{"compound": "ZrN (zirconium nitride)", "space_group": "#225", "system": "lattice fixed to that of InN", "method": "DFT-PBEsol", "average DOS within approximately ±0.2 eV of the Fermi level [states/eV per atom]": 0.350, "average electron speed at the Fermi level [10⁵ m/s]": 9.850}
{"compound": "NiCo4Fe5", "space_group": "#123", "method": "DFT-PBEsol", "average DOS within approximately ±0.2 eV of the Fermi level [states/eV per atom]": 0.923, "spin polarization P close to the Fermi level [%]": -66.44, "largest single-site spin moment (m_max) [μB]": 2.822}
{"compound": "CuSn3O4", "system": "sheet", "method": "DFT-r2SCAN", "average DOS within approximately ±0.2 eV of the Fermi level [states/eV per atom]": 0.099}
{"compound": "HgAuLu6", "space_group": "#200", "method": "DFT (LDA)", "average DOS within approximately ±0.2 eV of the Fermi level [states/eV per atom]": 1.326}
{"compound": "WTaSe2Te2", "space_group": "#187", "system": "under an applied pressure of 6 GPa", "method": "DFT-PBE", "average DOS within approximately ±0.2 eV of the Fermi level [states/eV per atom]": 0.495}
{"compound": "Hf2SSe2Te", "system": "sheet, -0.8% biaxial strain in its plane", "method": "DFT-PBEsol", "remark": "doubtful", "average DOS within approximately ±0.2 eV of the Fermi level [states/eV per atom]": 0.131}
{"compound": "ScSbSeTe2", "space_group": "#160", "system": "ε_biax = -2% in the (0001) plane", "method": "r2SCAN+rVV10", "remark": "doubtful", "average DOS within approximately ±0.2 eV of the Fermi level [states/eV per atom]": 0.016}
{"compound": "ReZrNb2", "space_group": "#10", "method": "BLYP", "average DOS within approximately ±0.2 eV of the Fermi level [states/eV per atom]": 0.956, "average electron speed at the Fermi level [10⁵ m/s]": 4.529}
{"compound": "Ti", "space_group": "Im-3m", "method": "revTPSS", "average DOS within approximately ±0.2 eV of the Fermi level [states/eV per atom]": 2.159, "average electron speed at the Fermi level [10⁵ m/s]": 3.096}
{"compound": "HfZrSi2", "space_group": "#47", "method": "DFT (LDA)", "average DOS within approximately ±0.2 eV of the Fermi level [states/eV per atom]": 0.446, "average electron speed at the Fermi level [10⁵ m/s]": 4.389}
{"compound": "SnZrSe4", "system": "free-standing 2D crystal, uniaxially strained by -0.5% along a shortest lattice vector", "method": "WC", "average DOS within approximately ±0.2 eV of the Fermi level [states/eV per atom]": 0.197}
{"compound": "Ti3TaSi3Ge", "space_group": "#6", "method": "DFT-PBEsol", "average DOS within approximately ±0.2 eV of the Fermi level [states/eV per atom]": 0.598}
{"compound": "InSnTe2", "space_group": "P4/mmm", "method": "DFT-r2SCAN", "average DOS within approximately ±0.2 eV of the Fermi level [states/eV per atom]": 0.392, "average electron speed at the Fermi level [10⁵ m/s]": 6.333}
{"compound": "PtNiSi2", "space_group": "Pmn21", "system": "at 3 GPa", "method": "DFT-PBE", "average DOS within approximately ±0.2 eV of the Fermi level [states/eV per atom]": 0.291}
{"compound": "Al2CuRh", "space_group": "#10", "method": "DFT-r2SCAN", "average DOS within approximately ±0.2 eV of the Fermi level [states/eV per atom]": 0.316, "average electron speed at the Fermi level [10⁵ m/s]": 7.362}
{"compound": "Pd5AuSn2", "space_group": "Amm2", "method": "r2SCAN+SOC", "average DOS within approximately ±0.2 eV of the Fermi level [states/eV per atom]": 0.357}
{"compound": "rutile vanadium dioxide", "method": "DFT-PBE", "average DOS within approximately ±0.2 eV of the Fermi level [states/eV per atom]": 0.514, "spin polarization P close to the Fermi level [%]": 98.02, "largest single-site spin moment (m_max) [μB]": 1.035}
{"compound": "Hf5CB4", "space_group": "R-3m", "method": "DFT-PBEsol", "average DOS within approximately ±0.2 eV of the Fermi level [states/eV per atom]": 0.476}
{"compound": "HfTe2 (hafnium ditelluride)", "space_group": "#164", "method": "r2SCAN+rVV10", "average DOS within approximately ±0.2 eV of the Fermi level [states/eV per atom]": 0.150}
{"compound": "NbWO4", "space_group": "Cmmm", "system": "-1.6% uniaxial strain along [100]", "method": "DFT-r2SCAN", "remark": "doubtful: the average over energy may be far from the value at the Fermi level itself, and can even change the other way", "average DOS within approximately ±0.2 eV of the Fermi level [states/eV per atom]": 0.479}
{"compound": "Ge2SiC", "space_group": "#156", "system": "under an applied pressure of 8 GPa", "method": "DFT-PBE", "remark": "doubtful", "average DOS within approximately ±0.2 eV of the Fermi level [states/eV per atom]": 0.277}
{"compound": "AlZn2Ni3", "space_group": "#123", "system": "-2.4% uniaxial deformation along [110]", "method": "DFT-PBE", "average DOS within approximately ±0.2 eV of the Fermi level [states/eV per atom]": 0.440, "E(ε) − E(0) [meV per atom]": 1.385, "axial stress under uniaxial loading (tensile positive) [GPa]": -1.567}
{"compound": "L11 CuPt", "space_group": "R-3m", "system": "on the lattice of NiPt", "method": "DFT (LDA)", "remark": "doubtful", "average DOS within approximately ±0.2 eV of the Fermi level [states/eV per atom]": 0.405}
{"compound": "Fe2PtPd", "space_group": "Pmmm", "system": "on the lattice of Fe2PtNi", "method": "RPBE", "average DOS within approximately ±0.2 eV of the Fermi level [states/eV per atom]": 0.622, "average electron speed at the Fermi level [10⁵ m/s]": 4.571, "spin polarization P close to the Fermi level [%]": -49.94, "largest single-site spin moment (m_max) [μB]": 2.907}